First-principles data

We ran transition-state theory on optB88-vdW//r2SCAN+rVV10 on tricarbonyl(trimethylenemethane)ruthenium adsorbed on a full inhibitor layer of acetylacetone (enol) (bound by Hacac + OH* → C5H7O2* + H2O; 3.3 per nm²) on amorphous HfO2 with 6.7 OH per nm² (1.19 nm² cell) (remark: not checked against measurements; one patch of a glass that a learned potential made; with estimated vibrations) and found that its base-10 logarithm of the rate constant for desorption of the intact molecule in s⁻¹ at 150 °C is 10.3, its base-10 logarithm of the rate constant for desorption of the intact molecule in s⁻¹ at 250 °C is 11.7 and its base-10 logarithm of the rate constant for desorption of the intact molecule in s⁻¹ at 350 °C is 12.6.